DFT results

## hydroxyl-covered anatase TiO2(001) with a terminal OH density of 4.7 × 10¹⁴ cm⁻², C atom (in C10H31N5Ta; bonded to 3 H and N; one of 10 alike) of reacted Ta(NMe2)5 (turned into C10H31N5Ta (with H from the slab, on O)), coverage 0.78 per nm²
r²SCAN on r²SCAN+rVV10 geometries results
remark: the real surface's full reconstruction is left out; other products may be lower
ground-state Bader charge of C: 0.31 e
net Bader charge of the core-ionized carbon atom, core-hole charge included: -0.78 e
gain in QTAIM electron population of the adsorbate due to the core hole (exaggerates the charge transfer): 0.08
CLS_max − CLS_min for C 1s over like atoms (initial state): 0.53 eV

## cubic ordered Mg0.125Zn0.875Se [F-43m, #216], Ta on the Zn site, an ordered alloy, on the 4b site with 4 Se neighbours at a mean 2.47 Å
HSE06 results
ZPL (e⁻ capture at q = +2): 1.59 eV
relaxation energy E_rel (electron capture, initial charge +2): 0.29 eV
mean phonon energy Eph for capture of an electron by the +2 charge state: 24 meV
lower bound on the HR factor for electron capture at charge +2: 12.0
classical barrier for nonradiative electron capture in the +2 charge state: 1.44 eV
free-to-bound emission peak (radiative electron capture, initial q = +2): 1.30 eV

## a single Ti adatom on monolayer 1T-ZrS2
transition-state theory on PBEsol with r²SCAN+rVV10's prefactor results
remark: the same calculation in r2SCAN+rVV10 missed its lab check on barriers; assumes that the spin changes freely along the path
hop frequency per pathway in the easiest direction at 25 °C: 2e-08 s⁻¹
hop frequency per pathway in the easiest direction at 100 °C: 0.00027 s⁻¹
hop frequency per pathway in the easiest direction at 250 °C: 14 s⁻¹
hop frequency per pathway in the easiest direction at 400 °C: 5600 s⁻¹

## Nd-substituted polar orthorhombic ZrO2 with Nd on 6.25% of cation sites and 1.56% of the O sites vacant to compensate it, (001) film at 0% biaxial strain, one quasi-random Zr30Nd2O63 cell, uniform polarization reversal through the tetragonal structure
HSE06 on r²SCAN+rVV10 geometries results
remark: 4f levels left out
theoretical energy band gap (at the transition state): 5.0 eV

## GaN(10-10) (one NH2 per top Ga, one H per top N) after HCl adsorption of 8.1 nm⁻², removal of one surface atom as NH3(g), 0.99 nm² cell
RPBE//r²SCAN+rVV10 results
remark: not checked against measurements; an upper bound
removal energy at the easiest site found, with any ligands taken from the surface: 0.09 eV

## amorphous gallium-zinc oxide (1:2 Ga:Zn), Zn atom (bonded to 4 O; 3.18 Å from the defect) at an O vacancy holding one H (charge -1; as H on metal; the missing O was bonded to 1 Ga and 3 Zn; nearest metals Ga at 1.8 Å, Zn at 2.1 Å, Zn at 2.2 Å, Zn at 2.8 Å and Zn at 3.2 Å)
r²SCAN results
remark: not checked against measurements; a learned potential made the glass; metals trap two of the electrons, and in HSE06 such forms are almost never as stable as charge +1; without the cell's charged background, about 0.2 eV higher per unit of positive charge; with the core hole its sign may differ
initial-state Zn 1s core-level binding energy shift relative to the Zn average in the defect-free film: -0.10 eV
initial-state contribution to the Zn 1s binding energy shift, referenced to the same atom with no defect present: -0.06 eV

## step CNH2* → NH2* + C* on θ-CuAl2(101) terminated by both Al and Cu
harmonic transition-state theory on rev-vdW-DF2 results
remark: this method missed its lab check on barriers; the surface itself rearranges
log10 kb (s⁻¹ per site, unit coverages) at 300 °C: -0.1

## SiF3I on Si-terminated ZrSi2(021) (cell axes c < a < b)
RPBE//rev-vdW-DF2 results
remark: the same calculation in rev-vdW-DF2 missed its lab check
adsorption energy ΔE_ads (exothermic negative): 0.21 eV
energy of formation from HF(g), SiH4(g), HI(g) and H2(g): -3.77 eV

## GaN in the flat-layer P6_3/mmc-type hexagonal structure (planarity imposed), with Ca on 8.33% and Hf on 8.33% of cation sites, clamped to the wurtzite phase's (0001) plane at -2% biaxial strain, one quasi-random Ga40Ca4Hf4N48 cell
r²SCAN results
remark: not checked against measurements
unit-cell edge length a: 3.204 Å
lattice constant c: 5.396 Å

## bare RuAl(110), ordered monolayer of the phosphonic acid C8H19O3P (R-PO(OH)2 → RPO3* + H2, R = octyl), 3.99 molecules per nm², 1 per cell
optB88-vdW on rev-vdW-DF2 geometries results
remark: not checked against measurements; r2SCAN+rVV10's magnetism here may be an artefact
per-molecule reaction energy ΔEr (from the uncoated surface and gaseous reactant, ΔEr < 0 favorable): -2.83 eV

## clean (110) surface of GaAs, Zr atom (bonded to 3 N and 5 C, and to As of the surface) of intact adsorbed ZrCp(NMe2)3, coverage 0.74 per nm²
HSE06 ΔSCF on r²SCAN+rVV10 geometries results
remark: not checked against measurements; less sure for a transition metal in a compound
shift in Zr 3d5/2 binding energy from Zr bonded to 3 N and 5 C in gas-phase ZrCp(NMe2)3: 0.37 eV

## hydroxylated wurtzite ZnO(0001) (5.6 bridging OH/nm²), surface Zn atom (bonded to 4 O; 1.2 Å below the adsorbate-free surface's top heavy atom; one of 2 alike) beside the adsorbed product of the step O-H* + O-InMe2* → (O)2InMe* + CH4 (earlier: InMe3 binds at O-H and loses Me as CH4), coverage 0.92 per nm²
PBEsol ΔSCF on r²SCAN+rVV10 geometries results
remark: its lab check passed, but had no case like this; the slab has an unscreened polarization field; the slab's own field lowers the top's lines by roughly 0.2 eV against the substrate's; the product may have lower forms
ΔBE(Zn 2p3/2) vs. the substrate peak: 0.37 eV

## a-In–Ga–Zn–O with cation ratio In:Ga:Zn = 2:3:1, In atom (bonded to 6 O and 1 H; to 6 O without the defect; 2.32 Å from the defect) at interstitial H (charge -1; as H on metal; nearest metals Zn at 1.7 Å, Ga at 2.0 Å, In at 2.2 Å, In at 2.3 Å and Zn at 2.9 Å)
r²SCAN results
remark: such values missed their lab check, which had only other elements; a learned potential made the glass; usually not the lowest form at this charge
¹¹⁵In quadrupolar coupling constant C_Q: -273 MHz
electric field gradient asymmetry parameter: 0.35

## interstitial Co in amorphous Y2Si2O7, charge +1, Fermi level at mid-gap, mean over cells' lowest sites
PBEsol on r²SCAN geometries results
remark: not checked against measurements; a learned potential made the glass
insertion energy relative to bulk Co: 2.31 eV
solution energy relative to a free Co atom: -3.51 eV

## a-In–Ga–Zn–O with cation ratio In:Ga:Zn = 1:2:1, Ga atom (bonded to 5 O; to 4 O without the defect; 2.34 Å from the defect) at interstitial H (charge -1; as a hydroxyl; nearest metals Ga at 2.3 Å, Ga at 2.3 Å, Zn at 2.8 Å, Zn at 3.0 Å and In at 3.0 Å)
r²SCAN results
remark: not checked against measurements; a learned potential made the glass; metals trap two of the electrons, and in HSE06 such forms are almost never as stable as charge +1; includes a lasting rearrangement of the glass; without the cell's charged background, about 0.2 eV higher per unit of positive charge; with the core hole its sign may differ
initial-state Ga 1s core-level binding energy shift relative to the Ga average in the defect-free film: -0.40 eV
initial-state contribution to the Ga 1s binding energy shift, referenced to the same atom with no defect present: -0.45 eV

## breaking of the silicon-silicon bond in SiH2(SiH3)-SiH3 (a molecular model of silicon) by the F⁻ ion in water, 6 further explicit waters, etchant at 1 mol/L, associative path
PBE0-D3(BJ)/SMD//B3LYP-D4 results
remark: this method missed its lab check
Gibbs free energy of the product complex relative to the separated reactants at 25 °C: -10.2 kJ/mol

## Pt_Ti in a-TiSi, mean over sites
PBEsol on r²SCAN geometries results
remark: not checked against measurements; a learned potential made the glass
E_f of the substitutional defect relative to bulk Pt and bulk Ti: 0.17 eV

## one substitutional palladium atom on the titanium sublattice 2.8 Å beneath the Si/Ti-terminated (131) facet of TiSi2 in the C54 structure, axes a < b < c
RPBE on rescaled rev-vdW-DF2 geometries results
remark: the same calculation in rev-vdW-DF2 missed its lab check on pure metals
ΔE_sub (Pd from Pd(s), Ti to Ti(s)): 1.37 eV
ΔE_seg (this site minus the equivalent site at 4.6 Å depth): 0.24 eV

## amorphous In-Zn oxide (In:Zn = 1:2), O atom (bonded to 2 In and 2 Zn; 1.74 Å from the defect) at interstitial H (charge +1; as a hydroxyl; nearest metals Zn at 2.3 Å, Zn at 2.4 Å, In at 2.5 Å, Zn at 2.5 Å and Zn at 2.6 Å)
r²SCAN results
remark: not checked against measurements; a learned potential made the glass; without the cell's charged background, about 0.2 eV higher per unit of positive charge; with the core hole its sign may differ
initial-state O 1s core-level binding energy shift relative to the O average in the defect-free film: 0.07 eV
initial-state contribution to the O 1s binding energy shift, referenced to the same atom with no defect present: 0.34 eV

## gaseous SeH(NHtBu), name: (tert-butylamido)hydridoselenium
ωB97M-V without VV10//ωB97X-D3(BJ) results
total dipole moment: 1.64 D

## hydrogen interstitial defect in amorphous In-Ga-Zn oxide of metal composition In:Ga:Zn = 2:1:1
DD-PBE0 + transition-state theory with r²SCAN prefactors results
remark: a learned potential made the glass; the activation energy is too high, to judge by measurements
SD over samples of the activation energy for defect diffusion (charge +1, 100–400 °C): 0.19 eV

## F_O defect in amorphous InGaZnO4 with a low mass density of 5.24 g cm⁻³, charge +1, as a fluoride ion, with F bonded to Zn at 2.03 Å, In at 2.17 Å, Zn at 2.20 Å
r²SCAN results
remark: a learned potential made the glass
maximum harmonic wavenumber ν̃_max of the defect atoms, host held fixed: 339 cm⁻¹
Bader partial charge on that fluorine: -0.78 e

## the reaction SiH3Cl* → SiH3* + Cl* on Si-terminated MnP-type RhSi(011) (axes b < a < c) precovered with 4.4 PF3 per nm², 1.58 nm² cell
harmonic transition-state theory on optB88-vdW//rev-vdW-DF2 results
remark: the same calculation in rev-vdW-DF2 missed its lab check on clean surfaces' barriers
log10 kb (s⁻¹ per site, unit coverages) at 300 °C: -2.0
log10 of the probability of reaction per impinging gas molecule at 300 °C, provided the layer does not block it: -13.2

## amorphous Ga-Zn oxide (Ga:Zn = 2:1), O atom (bonded to 3 Ga; 2.93 Å from the defect) at an O vacancy (charge 0; the missing O was bonded to 3 Ga; nearest metals Ga at 1.4 Å, Ga at 1.5 Å, Ga at 2.8 Å, Ga at 3.4 Å and Ga at 3.6 Å)
LAK on r²SCAN geometries results
remark: such values missed their lab check; a learned potential made the glass; includes a lasting rearrangement of the glass
¹⁷O quadrupole coupling constant (C_Q): 5.22 MHz